Relaxed structures from a DFT study of interstitial O at the As core of the 90° Shockley partial in GaAs (F-43m)

They can include metastable forms and reference structures, such as a clean host or a free molecule. Learned potentials proposed many of the starting structures, and made any amorphous part.

The defect in the dipole's cell (As288Ga288O, charge -3, net moment 1 μB), relaxed in r2SCAN:
577
Lattice="19.6274 -19.6999 0.0151 21.968 19.6999 -0.0305 0 0 16.0337" pbc="T T T"
As 20.439 -16.83 0.025
Ga 22.725 -15.998 0.019
As 15.677 -13.547 0.014
As 22.63 -13.54 0.011
Ga 17.994 -12.724 0.015
As 17.965 -10.261 0.01
As 10.993 -10.229 0.023
Ga 20.283 -9.445 0.006
As 20.314 -6.989 0.005
Ga 22.629 -6.163 0
Ga 29.524 -6.164 0.012
Ga 8.597 -6.114 0.02
Ga 15.704 -6.138 0.001
As 8.505 -3.658 0.021
As 22.735 -3.717 -0.005
As 29.607 -3.706 0.007
Ga 3.816 -2.869 0.026
Ga 18.184 -2.872 -0.002
As 18.52 -0.429 -0.003
As 35.44 2.791 0.002
As 21.152 2.858 -0.009
Ga 16.648 3.747 -0.004
Ga 23.494 3.69 -0.013
Ga 30.612 3.735 0.037
Ga 37.74 3.684 -0.003
As 16.717 6.183 0.001
As 23.592 6.151 -0.007
As 30.617 6.198 0.017
Ga 19.014 6.986 -0.004
Ga 25.923 6.968 -0.005
Ga 32.961 6.985 -0.002
As 19.029 9.431 0.003
As 25.952 9.433 -0.003
Ga 14.436 10.214 0.023
Ga 21.328 10.257 -0.004
Ga 28.276 10.264 0.008
As 21.287 12.71 0
As 28.248 12.729 -0.004
Ga 16.696 13.464 -0.012
Ga 23.588 13.538 -0.005
As 23.484 15.991 -0.006
Ga 18.852 16.795 -0.01
As 3.477 -0.417 0.099
Ga 1.142 0.412 0.054
Ga 7.915 0.398 0.061
As 14.408 12.647 0.066
Ga 31.959 -3.016 0.224
Ga 13.887 0.618 0.269
As 32.722 -0.696 0.808
Ga 11.645 0.612 1.302
As 34.925 -0.679 1.831
Ga 24.33 0.357 1.846
Ga 30.927 0.473 1.849
Ga 12.178 -6.049 1.946
As 12.239 -3.567 1.854
As 28.661 -0.492 1.911
As 10.974 2.933 1.894
Ga 8.708 7.015 1.943
As 16.977 -16.83 2.024
Ga 19.278 -15.999 2.026
As 19.168 -13.543 2.017
As 26.051 -13.506 1.989
Ga 14.47 -12.753 2.018
Ga 21.472 -12.723 2.012
As 14.468 -10.266 2.011
As 21.438 -10.268 2.007
As 28.311 -10.256 1.985
Ga 30.621 -9.497 1.996
Ga 9.82 -9.386 2.033
Ga 16.799 -9.439 2.016
Ga 23.74 -9.437 2.005
As 30.613 -7.074 2.002
As 16.836 -6.97 2.02
As 23.765 -6.991 2
As 9.83 -6.893 2.02
Ga 19.171 -6.159 2.011
Ga 26.069 -6.169 1.993
As 5.031 -3.671 2.036
As 19.291 -3.701 2.016
As 26.138 -3.728 1.964
Ga 35.159 -3.103 2.047
Ga 21.627 -2.866 1.993
Ga 28.443 -2.932 1.988
Ga 14.681 -2.811 1.979
As 21.95 -0.423 1.984
Ga 17.496 0.406 2.029
Ga 39.258 0.41 1.987
As 24.646 2.829 1.97
As 4.245 2.87 2.008
As 17.722 2.864 2.001
Ga 27.019 3.641 1.972
Ga 34.144 3.555 1.995
Ga 20.031 3.688 1.997
Ga 6.496 3.754 1.964
Ga 13.217 3.821 1.967
As 20.136 6.146 2
As 27.097 6.126 1.99
As 34.109 6.07 1.993
As 13.276 6.238 1.998
Ga 15.582 6.985 2.006
Ga 22.448 6.976 1.998
Ga 29.441 6.96 2.038
As 15.587 9.417 2.023
As 22.479 9.436 2.003
As 29.462 9.447 2.017
Ga 17.877 10.24 2.009
Ga 24.793 10.265 2.001
As 17.834 12.683 2.013
As 24.766 12.727 2.002
Ga 20.117 13.521 2.004
Ga 27.082 13.569 2.006
As 20.007 15.972 2
Ga 22.284 16.812 1.993
As 21.961 19.268 1.998
Ga 32.904 -6.299 2.124
Ga 7.35 -2.792 2.07
As 15.206 -0.402 2.06
Ga 4.668 0.422 2.082
As 31.704 2.831 2.075
As 7.048 -0.338 2.211
As 32.876 -3.884 2.273
As 11.754 -0.361 3.631
Ga 11.191 -2.75 3.915
As 25.31 -0.425 3.948
Ga 27.619 0.386 3.9
Ga 9.863 3.802 3.924
As 9.851 6.232 3.939
As 20.439 -16.831 4.028
Ga 22.729 -16 4.028
As 15.674 -13.555 4.02
As 22.62 -13.549 4.017
Ga 17.993 -12.73 4.019
Ga 24.911 -12.723 4.008
As 10.982 -10.269 4.027
As 17.969 -10.268 4.015
As 24.868 -10.279 4.006
Ga 27.164 -9.472 3.995
Ga 13.303 -9.396 4.007
Ga 20.287 -9.447 4.011
As 20.324 -6.991 4.008
As 27.161 -7.043 3.996
As 13.321 -6.904 3.985
Ga 29.471 -6.314 4.003
Ga 22.638 -6.156 4.001
Ga 15.676 -6.115 4.022
Ga 8.675 -6.002 4.032
As 29.466 -3.908 3.974
As 22.755 -3.704 3.992
As 15.77 -3.648 4.031
As 8.703 -3.494 4.036
Ga 3.785 -2.878 4.027
Ga 18.152 -2.856 4.016
Ga 25.077 -2.879 3.977
As 3.448 -0.423 4.025
As 38.104 -0.44 3.962
Ga 1.123 0.412 4.01
Ga 14.051 0.395 4.046
Ga 20.861 0.407 4.012
Ga 35.718 0.385 3.974
As 28.157 2.812 4.003
As 35.408 2.837 3.998
As 14.289 2.869 3.955
As 21.162 2.86 3.997
As 7.579 2.997 3.992
Ga 16.586 3.681 3.998
Ga 23.506 3.677 3.973
Ga 37.738 3.68 3.989
As 16.687 6.136 4.01
As 23.606 6.147 3.993
Ga 32.94 6.929 4.006
Ga 12.142 7.02 3.999
Ga 18.989 6.958 4.003
Ga 25.938 6.976 3.989
As 12.133 9.443 4.004
As 19.015 9.41 4.011
As 25.975 9.451 3.999
Ga 14.446 10.19 4.04
Ga 21.314 10.246 4.006
Ga 28.303 10.306 4.012
As 21.274 12.701 4.008
As 28.308 12.789 4.005
Ga 16.698 13.464 4.042
Ga 23.573 13.529 4.002
As 23.46 15.983 3.999
Ga 18.857 16.806 4.009
As 36.253 -3.8 4.089
As 18.509 -0.413 4.076
Ga 30.591 3.58 4.112
As 30.597 6.084 4.056
As 14.429 12.609 4.087
Ga 31.652 -2.941 4.234
Ga 8.08 0.61 4.296
As 31.085 -0.534 4.577
Ga 10.315 0.603 5.33
As 28.862 -0.639 5.729
As 10.947 2.925 5.906
As 16.956 -16.835 6.031
Ga 19.263 -16.008 6.03
As 19.159 -13.549 6.027
As 26.047 -13.507 6.026
Ga 14.5 -12.72 6.025
Ga 21.466 -12.73 6.023
As 21.43 -10.274 6.018
As 28.311 -10.263 5.998
As 14.482 -10.246 6.009
Ga 30.613 -9.478 6.024
Ga 9.82 -9.403 6.032
Ga 16.812 -9.433 6.017
Ga 23.732 -9.447 6.008
As 30.601 -7.055 6.03
As 16.851 -6.972 6.01
As 23.752 -7 6.007
As 9.829 -6.907 6.032
Ga 19.185 -6.159 6.011
Ga 26.059 -6.204 6.002
Ga 12.174 -6.057 6.009
As 26.118 -3.762 5.995
As 5.003 -3.698 6.021
As 19.311 -3.704 6.006
As 12.226 -3.568 6.006
Ga 28.422 -3.036 5.963
Ga 21.651 -2.873 6
Ga 35.053 -2.927 6.047
Ga 7.308 -2.812 6.018
As 34.737 -0.474 6
As 21.97 -0.426 6.011
Ga 24.295 0.417 5.982
Ga 39.255 0.405 5.974
As 4.237 2.874 6.019
As 17.7 2.859 6.008
As 24.627 2.867 5.996
Ga 13.238 3.716 5.968
Ga 20.023 3.678 5.996
Ga 26.992 3.682 5.98
Ga 34.224 3.656 6.043
Ga 6.5 3.754 6.021
As 20.13 6.139 6.005
As 27.085 6.15 6.003
As 34.15 6.132 6.012
As 13.263 6.163 5.988
Ga 8.712 7.003 5.96
Ga 15.562 6.959 6.018
Ga 22.446 6.963 5.996
Ga 29.433 6.96 6.035
As 15.58 9.397 6.043
As 22.475 9.424 6.005
As 29.459 9.444 6.019
Ga 17.875 10.219 6.022
Ga 24.789 10.251 6.002
As 17.843 12.66 6.037
As 24.755 12.711 6.002
Ga 20.119 13.525 6.015
Ga 27.067 13.549 6
As 20.015 15.98 6.016
Ga 22.292 16.821 6.007
As 21.988 19.28 5.99
Ga 32.894 -6.267 6.083
As 32.837 -3.846 6.149
Ga 14.635 -2.784 6.057
As 6.757 -0.402 6.096
Ga 4.476 0.41 6.06
Ga 17.315 0.415 6.068
As 31.9 2.795 6.125
As 14.921 -0.333 6.198
Ga 32.404 0.35 6.382
As 10.204 -0.388 7.636
Ga 27.91 0.388 7.839
Ga 10.815 -2.776 7.913
As 25.494 -0.426 7.927
Ga 9.877 3.774 7.925
As 20.434 -16.832 8.035
Ga 22.721 -16.003 8.032
As 15.676 -13.546 8.034
As 22.624 -13.546 8.027
Ga 17.994 -12.722 8.034
Ga 24.904 -12.685 8.017
As 10.982 -10.264 8.041
As 17.967 -10.258 8.027
As 24.874 -10.246 8.015
Ga 13.313 -9.425 8.018
Ga 20.287 -9.44 8.023
Ga 27.178 -9.446 8.002
As 20.323 -6.981 8.022
As 27.186 -7.009 8.011
As 13.353 -6.949 7.992
Ga 22.642 -6.156 8.016
Ga 29.488 -6.219 8.029
Ga 8.597 -6.117 8.035
Ga 15.701 -6.145 8.018
As 29.522 -3.784 8.012
As 36.207 -3.768 8.041
As 8.505 -3.66 8.037
As 15.827 -3.689 8.011
As 22.761 -3.698 8.012
Ga 3.816 -2.866 8.038
Ga 18.188 -2.875 8.014
Ga 25.086 -2.866 7.999
As 18.521 -0.43 8.012
As 38.202 -0.439 7.996
Ga 35.861 0.335 8.016
Ga 20.843 0.411 7.992
As 28.192 2.839 7.962
As 35.437 2.802 8.031
As 7.635 2.879 8.001
As 21.146 2.861 8.006
As 14.364 3 8.006
Ga 16.649 3.747 8.014
Ga 23.484 3.693 7.999
Ga 37.739 3.687 8.019
As 30.604 6.094 8.038
As 9.846 6.207 7.96
As 16.718 6.181 8.021
As 23.589 6.152 8.008
Ga 32.944 6.937 8.023
Ga 12.145 6.985 7.989
Ga 19.014 6.983 8.014
Ga 25.922 6.967 8.008
As 12.138 9.413 7.999
As 19.031 9.428 8.025
As 25.952 9.432 8.011
Ga 14.432 10.224 8.041
Ga 21.328 10.256 8.012
Ga 28.276 10.26 8.021
As 21.288 12.71 8.015
As 28.248 12.726 8.011
Ga 16.678 13.494 8.024
Ga 23.587 13.539 8.009
As 23.484 15.994 8.006
Ga 18.835 16.803 8.014
As 3.465 -0.416 8.103
Ga 1.124 0.409 8.052
Ga 7.915 0.398 8.075
Ga 30.604 3.597 8.077
As 14.397 12.66 8.083
Ga 31.811 -3.003 8.195
Ga 13.884 0.62 8.286
As 32.297 -0.66 8.595
Ga 11.644 0.613 9.319
As 12.238 -3.57 9.869
As 28.746 -0.476 9.927
Ga 24.312 0.41 9.938
As 10.973 2.934 9.912
As 16.983 -16.831 10.04
Ga 19.28 -15.998 10.04
As 19.171 -13.542 10.034
As 26.051 -13.507 10.005
Ga 14.467 -12.761 10.042
Ga 21.474 -12.721 10.029
As 14.466 -10.271 10.03
As 21.44 -10.266 10.025
As 28.312 -10.256 10.003
Ga 30.624 -9.498 10.014
Ga 9.819 -9.393 10.045
Ga 16.798 -9.44 10.034
Ga 23.741 -9.436 10.023
As 30.616 -7.078 10.016
As 16.838 -6.97 10.036
As 23.766 -6.986 10.021
As 9.829 -6.898 10.034
Ga 19.176 -6.158 10.028
Ga 26.073 -6.176 10.015
Ga 12.177 -6.053 9.96
As 5.031 -3.669 10.048
As 19.301 -3.698 10.031
As 26.157 -3.724 10.011
Ga 21.643 -2.866 10.016
Ga 28.463 -2.935 10.016
Ga 14.68 -2.812 9.993
As 34.704 -0.515 9.969
As 21.952 -0.417 9.992
Ga 17.494 0.406 10.044
Ga 39.281 0.409 10.01
As 4.243 2.87 10.021
As 17.721 2.863 10.018
As 24.64 2.861 9.995
Ga 34.169 3.527 10.049
Ga 20.029 3.688 10.017
Ga 27.021 3.656 9.993
Ga 6.495 3.753 9.979
Ga 13.217 3.823 9.984
As 34.105 6.049 10.022
As 20.136 6.144 10.017
As 27.093 6.134 10.005
As 13.276 6.24 10.016
Ga 29.441 6.946 10.042
Ga 8.709 7.015 9.961
Ga 15.581 6.989 10.024
Ga 22.448 6.974 10.017
As 15.585 9.423 10.038
As 22.48 9.434 10.018
As 29.463 9.436 10.024
Ga 17.875 10.246 10.025
Ga 24.792 10.268 10.014
As 17.833 12.69 10.028
As 24.766 12.729 10.015
Ga 20.118 13.524 10.017
Ga 27.081 13.571 10.017
As 20.011 15.972 10.01
Ga 22.286 16.811 10.005
As 21.977 19.268 10.008
Ga 32.893 -6.248 10.129
Ga 35.109 -2.914 10.059
Ga 7.349 -2.791 10.084
As 15.204 -0.403 10.073
Ga 4.664 0.423 10.088
As 31.711 2.743 10.128
As 32.858 -3.825 10.227
As 7.046 -0.337 10.222
Ga 31.025 0.343 10.391
As 11.753 -0.361 11.647
Ga 27.574 0.411 11.844
Ga 11.19 -2.749 11.929
Ga 9.862 3.804 11.942
As 20.442 -16.83 12.044
Ga 22.73 -16 12.043
As 15.686 -13.549 12.039
As 22.622 -13.548 12.034
Ga 18 -12.723 12.036
Ga 24.912 -12.722 12.024
As 10.983 -10.262 12.043
As 17.974 -10.263 12.032
As 24.869 -10.278 12.023
Ga 27.165 -9.471 12.011
Ga 13.305 -9.391 12.024
Ga 20.291 -9.444 12.029
As 20.327 -6.987 12.027
As 27.162 -7.042 12.02
As 13.322 -6.9 12
Ga 29.476 -6.325 12.016
Ga 22.64 -6.154 12.024
Ga 15.678 -6.113 12.037
Ga 8.675 -6 12.045
As 29.473 -3.918 12.006
As 22.757 -3.702 12.021
As 15.77 -3.646 12.044
Ga 3.788 -2.879 12.041
Ga 18.153 -2.855 12.031
Ga 25.08 -2.878 12.016
As 3.461 -0.423 12.038
As 25.288 -0.421 11.998
As 38.2 -0.436 12.011
Ga 35.824 0.343 11.998
Ga 1.142 0.414 12.02
Ga 20.861 0.409 12.035
As 28.149 2.825 12.022
As 35.453 2.815 12.033
As 14.289 2.869 11.971
As 21.16 2.86 12.015
As 7.578 2.999 12.009
Ga 16.587 3.682 12.016
Ga 23.502 3.678 12.017
Ga 37.753 3.686 12.009
As 16.687 6.137 12.025
As 23.605 6.149 12.014
As 9.852 6.235 11.957
Ga 32.948 6.939 12.026
Ga 12.143 7.024 12.018
Ga 18.99 6.956 12.02
Ga 25.933 6.986 12.007
As 12.136 9.448 12.024
As 19.017 9.408 12.022
As 25.973 9.459 12.012
Ga 14.445 10.211 12.049
Ga 21.315 10.245 12.022
Ga 28.302 10.31 12.018
As 21.277 12.699 12.02
As 28.307 12.793 12.015
Ga 16.693 13.504 12.039
Ga 23.576 13.529 12.017
As 23.463 15.982 12.011
Ga 18.868 16.813 12.019
As 36.245 -3.757 12.053
As 8.701 -3.492 12.05
As 18.509 -0.412 12.087
Ga 14.051 0.395 12.061
Ga 30.585 3.617 12.114
As 30.596 6.109 12.069
As 14.427 12.635 12.085
Ga 31.688 -3.015 12.25
Ga 8.077 0.611 12.311
As 31.146 -0.615 12.744
Ga 10.313 0.603 13.345
As 28.807 -0.682 13.613
As 34.647 -0.458 13.941
As 10.946 2.925 13.922
As 19.166 -13.546 14.044
As 26.049 -13.504 14.043
Ga 14.514 -12.7 14.038
Ga 21.47 -12.727 14.04
As 21.433 -10.272 14.036
As 28.315 -10.256 14.016
As 14.49 -10.23 14.025
Ga 30.616 -9.469 14.044
Ga 9.821 -9.389 14.045
Ga 16.818 -9.425 14.034
Ga 23.735 -9.445 14.026
As 16.851 -6.966 14.027
As 23.754 -7 14.029
As 30.611 -7.044 14.049
As 9.829 -6.896 14.046
Ga 19.183 -6.157 14.029
Ga 26.059 -6.195 14.026
Ga 12.175 -6.05 14.024
As 26.104 -3.76 14.044
As 5.003 -3.699 14.038
As 19.302 -3.704 14.021
As 12.226 -3.563 14.022
Ga 28.415 -3.061 13.998
Ga 21.637 -2.871 14.026
Ga 35.108 -2.865 14.032
Ga 7.308 -2.811 14.035
As 21.962 -0.429 14.025
Ga 39.342 0.41 13.989
As 24.625 2.843 14.022
As 4.237 2.875 14.037
As 17.7 2.86 14.025
Ga 13.238 3.715 13.985
Ga 20.024 3.676 14.019
Ga 26.972 3.697 13.998
Ga 34.278 3.691 14.033
Ga 6.5 3.756 14.039
As 20.131 6.138 14.023
As 13.263 6.163 14.005
As 27.081 6.165 14.014
As 34.17 6.163 14.031
Ga 8.713 7.007 13.979
Ga 15.562 6.963 14.031
Ga 22.446 6.965 14.018
Ga 29.425 6.993 14.046
As 22.475 9.426 14.023
As 29.456 9.469 14.028
Ga 17.876 10.22 14.027
Ga 24.79 10.252 14.02
As 17.847 12.661 14.025
As 24.755 12.712 14.02
Ga 20.125 13.522 14.028
Ga 27.068 13.548 14.016
As 20.023 15.973 14.024
Ga 22.301 16.817 14.023
As 22.048 19.28 14.018
As 16.972 -16.836 14.051
Ga 19.272 -16.003 14.05
Ga 32.909 -6.27 14.102
Ga 14.636 -2.781 14.072
As 6.757 -0.401 14.115
Ga 4.476 0.411 14.081
Ga 17.318 0.415 14.085
Ga 24.303 0.372 14.098
As 31.933 2.944 14.125
As 15.579 9.403 14.051
As 32.905 -3.848 14.17
As 14.924 -0.332 14.212
Ga 32.095 0.557 14.733
As 10.203 -0.386 15.653
Ga 28.69 0.551 15.735
Ga 35.915 0.33 15.841
Ga 10.815 -2.774 15.931
O 30.563 0.682 15.903
Ga 9.876 3.774 15.942
Ga 24.911 -12.675 16.035
As 24.887 -10.233 16.032
Ga 13.322 -9.406 16.034
Ga 27.192 -9.422 16.019
As 27.215 -6.977 16.029
As 13.357 -6.935 16.009
As 36.236 -3.807 16.016
As 15.825 -3.684 16.028
Ga 25.023 -2.801 16.02
As 25.595 -0.446 15.958
As 38.244 -0.442 15.981
Ga 20.845 0.405 16.014
As 7.634 2.879 16.018
As 28.228 2.946 15.962
As 14.364 2.999 16.022
As 9.846 6.207 15.977
Ga 12.144 6.985 16.006
As 12.139 9.413 16.016
